{"formula": "Sc3WHf3N8", "sg": "R-3m", "xc": "OFR2", "N(E) within ~0.4 eV of E_F [states/eV per atom]": 0.295}
{"formula": "Al3Co4SiGe4", "sg": "I-42m", "xc": "DFT (PBEsol)", "N(E) within ~0.4 eV of E_F [states/eV per atom]": 0.611, "formation energy referenced to the P4/nmm phases of CoSiGe and CoAlGe [meV atom⁻¹]": -1.809}
{"formula": "TaNi", "sg": "P4/mmm", "xc": "r2SCAN meta-GGA", "N(E) within ~0.4 eV of E_F [states/eV per atom]": 0.893}
{"formula": "MoNb4CN4", "sg": "P3m1", "case": "tantalum substitutional on niobium (site 2 of 4), substitution level 1/16", "xc": "TM", "N(E) within ~0.4 eV of E_F [states/eV per atom]": 0.182}
{"formula": "AlRuZr", "sg": "P31m", "case": "tin substitutional on aluminum, substitution level 1/9", "xc": "optB88-vdW", "N(E) within ~0.4 eV of E_F [states/eV per atom]": 0.674}
{"formula": "AlNb4C3", "sg": "P6_3/mmc", "case": "cadmium substitutional on niobium (3-fold site), 12.5% Cd-doped", "xc": "HSE12s+SOC", "N(E) within ~0.4 eV of E_F [states/eV per atom]": 0.242}
{"formula": "CuPd2Mg", "sg": "P4/mmm", "xc": "BEEF-vdW", "N(E) within ~0.4 eV of E_F [states/eV per atom]": 0.263}
{"formula": "BiRhS2", "sg": "R-3m", "case": "selenium substitutional on sulfur, substitution level 1/14", "xc": "HSE06 hybrid DFT", "N(E) within ~0.4 eV of E_F [states/eV per atom]": 0.124}
{"formula": "Cu3Ni3Co", "sg": "Imm2", "xc": "vdW-DF", "N(E) within ~0.4 eV of E_F [states/eV per atom]": 1.109, "spin polarisation near the Fermi level [%]": -44.60, "largest atomic spin magnetic moment [Bohr magnetons]": 1.622}
{"formula": "NiHf4Ge4", "sg": "C2/m", "case": "vanadium substitutional on hafnium (14-fold site), substitution level 1/12", "xc": "HISS", "N(E) within ~0.4 eV of E_F [states/eV per atom]": 0.325}
{"formula": "Sn2NiCu2Ag3", "sg": "P-4m2", "xc": "BEEF-vdW", "N(E) within ~0.4 eV of E_F [states/eV per atom]": 0.345}
{"formula": "hexagonal Sb2Te", "sg": "P-3m1", "case": "iron substitutional on antimony (site 2 of 3), substitution level 1/24", "xc": "r2SCAN meta-GGA", "N(E) within ~0.4 eV of E_F [states/eV per atom]": 0.181, "spin polarisation near the Fermi level [%]": -11.33, "net spin magnetic moment per cell [Bohr magnetons]": 4.021, "largest atomic spin magnetic moment [Bohr magnetons]": 3.409}